| Crystal | Symmetry | Functional | Lattice thermal conductivity in r2SCAN with dispersion forces at 300 K in the worst direction [W/(m K)] | Share of the lattice thermal conductivity that is tunnelling between modes at 300 K by the Boltzmann equation in r2SCAN [%] | Mean width of the phonons, as a share of their frequency, in r2SCAN with dispersion forces at 300 K [%] | Ratio of the lattice thermal conductivity in r2SCAN with dispersion forces at 300 K in the best direction to that in the worst | Free path beyond which half of the heat is carried at 300 K by the Boltzmann equation in r2SCAN [nm] | Mean lattice thermal conductivity with one isotope of each element at 300 K by the Boltzmann equation in r2SCAN [W/(m K)] |
|---|---|---|---|---|---|---|---|---|
| barium phosphide (BaP3) | P21/c | r2SCAN+rVV10 | 1.49 | 7 | 1.9 | 1.5 | 27.9 | 1.84 |
| La4N2Se3 | C2/c | r2SCAN+rVV10 | 2.21 | 8 | 1.4 | 1.3 | 25.9 | 2.57 |